Brittle cleavage on a (111) plane containing an interstitial oxygen layer in cubic iridium (Fm-3m) (O areal density 3.91 nm⁻², i.e. 1 per 4 in-plane primitive cells, uncharged cell, interlayer spacing 2.22 Å at the cut) was studied in r2SCAN meta-GGA (remark: not checked against measurements), where its relaxed ΔW_sep per O atom (bulk-to-surface E_seg, negative if embrittling) equals -4.09 eV, its relative change in relaxed work of separation with respect to the pure crystal equals -50.9 % and its relaxed W_sep (total for the two surfaces) equals 2.48 J m⁻².